First-principles data

At the PET-OMat-S (machine-learned potential) level, Au$_3$Na (space group Fm$\bar{3}$m) shows a highest zone-centre vibration of the computed cell of 215.2 cm⁻¹. According to PW91, a neutral N vacancy (next to 6 Ti) in Ti2SnCN2 (space group P3m1) (24-atom cell, from the pure elements) (remark: doubtful: it includes the strain energy of another functional's geometry) has a formation energy of 4.07 eV. When Al2O3 (phase not stated) is measured, the band gap is 8.8 eV (direct). At the r²SCAN+D3(BJ)-ATM level, aluminum oxide (space group R3m) shows a theoretical widest gap near the Fermi level of 5.116 eV and a theoretical gap between filled and empty levels of 5.116 eV. At the LDA level, the (001) facet of orthorhombic nickel germanide (space group Pnma) (11.7 Å film) shows a work function of 4.54 eV. At the MACE-MPA-0 (machine-learned potential) level, the (001) surface of ScNbO4 (space group I41/a) (8.0 Å film) shows a surface energy of 0.51 J/m2. At the PBEsol level, the (100) facet of NbTiO$_4$ (space group I$\bar{4}$m2) (5.9 Å film) shows a mean distance to the nearest neighbour of 1.894 Å, a distance between the film's outermost nuclei of 4.732 Å and a shortest distance between two atoms of 1.794 Å. At the LDA level, Co$_2$MoHfSi$_2$ (space group Pmn2$_1$) (remark: doubtful: the average over energy may be far from the value at the Fermi level itself, and can even change the other way) shows a density of states within about 0.4 eV of the Fermi level of 0.588 states/eV per atom. At the PBEsol level, a neutral S vacancy in Tl3NbS2Se2 (space group Fmm2) (32-atom cell, from the pure elements) (remark: doubtful: it includes the strain energy of another functional's geometry) shows a formation energy of 4.05 eV.